insertion AlH(CH3)2(g) + SiHCl(g) → AlH(SiHClCH3)(CH3)(g) by ωB97X-D3(BJ) (remark: an atom bridges the metal and another atom in the product) -> Hirshfeld charge of the aluminum atom in the product 0.35 e, Hirshfeld charge of the silicon atom in the product 0.20 e